First-principles data

rhombohedral Cu3YSe3 in R-3, substitutional Mg impurity at the Cu site (MgCu), 1 in 12 | DD-r2SCANH (remark: doubtful) | calculated largest gap near E_F 1.709 eV | net spin magnetization integrated over the cell 0.250 Bohr magnetons | maximum atom-resolved spin moment 0.048 Bohr magnetons; vs experimental value: undoped Cu3YSe3 (trigonal, P-3): band gap = 0.88 eV (thermal gap from conductivity)